DFT results

Calculations on BaGaKO$_{3}$ [C2/m] with GW (G0W0@r2SCAN) yield a calculated energy band gap of 4.23 eV. With HSE03, we obtain for Au$_{4}$InSc [Cmmm] a calculated energy band gap of 0.00 eV. With DFT (PBEsol), we obtain for Ag$_{3}$As$_{2}$FrRb$_{2}$ [R$\bar{3}$m] (using the FrRb$_{2}$Ag$_{3}$P$_{2}$ cell parameters) a calculated energy band gap of 1.08 eV. With DD-RSH-CAM, we obtain for Ba1 Ca1 O8 Y4 [#216] a calculated energy band gap of 6.75 eV.